Simulation summary

Bi₂Pb₂S₃Po₂ in #164, Se_Po, sublattice concentration 1/8
functional: r²SCAN+rVV10
unit-cell parameter a: 4.255 Å
lattice parameter c: 17.00 Å
doped-site bond distance d_avg, averaged over the 3 nearest neighbours: 2.860 Å
volume change per atom: -0.943 %

Sc4S in R-3m
functional: r²SCAN
N(E) within ~0.4 eV of EF: 1.253 states/eV per atom

Pb₂MgI₆ in #12, two-dimensional crystal, 3L
functional: HSE06+D3
calculated direct band gap: 3.530 eV

SnCs₂Sb₂ in #15, Bi_Sb, sublattice concentration 1/12
functional: HSE
substitution energy: 0.20 eV

Mo₃W₂Nb₂ in #12, (001) facet, t_film = 14.1 Å
functional: r²SCAN
N(E) within ~0.2 eV of EF: 0.677 states/eV per atom

AgCa₅ in #123, (101) facet, t_film = 11.0 Å
functional: HSE
calculated E_gap: 0.00 eV

AuK₄Br₂Cl in #10
functional: HLE17
remark: doubtful
hole conductivity effective mass (directional harmonic mean): 2.542 m_e

Ti3Pt2NiSi3 in P3m1, neutral Ni vacancy, 36-atom cell, from the pure elements
functional: r²SCAN+rVV10
energy of formation: 2.61 eV

BeHg3S4 in P-43m
functional: MGGAC
electron band mass: 0.17 m_e

NiRh₅ in #123, (110) facet, t_film = 5.7 Å
functional: r²SCAN
work function φ: 4.94 eV

ReHf₂S₃Se₂Te in #8
functional: rev-vdW-DF2
formation energy from the elements: -0.99 eV/atom

TiMo2NbS8 in Imm2, neutral Mo vacancy, 24-atom cell, from the pure elements
functional: r²SCAN
remark: doubtful: it includes the strain energy of another functional's geometry
energy of formation: 6.24 eV